Simulation summary

formula; system; method; remark; result
amorphous Si₃N₄ surface with 4.3 NH₂ nm⁻² and 4.3 NH nm⁻²; reaction N-H* + SiH3(NSi2H6) → N-SiH2(NSi2H6)* + H2, cell footprint 1.16 nm²; rev-vdW-DF2//r²SCAN+rVV10; "not checked against measurements; its edge-sharing tetrahedra may be unusually reactive; one patch of a glass that a learned potential made; the slab has a lower form"; "energy of the adsorbed products relative to the separated reactants -0.99 eV; reaction energy including product desorption, relative to the separated reactants -0.90 eV; reaction energy for desorption of the gaseous product 0.09 eV"
the reaction Sc(CH3NC(CH3)NCH2)* → Sc* + CH3NC(CH3)NCH2* on Sc/Si-terminated ScSi(010) (axes c < a < b); -; RPBE//rev-vdW-DF2; "this method puts whole depositions too far uphill; the program warned about an electronic state"; ΔEr (each adsorbed species calculated separately) 1.13 eV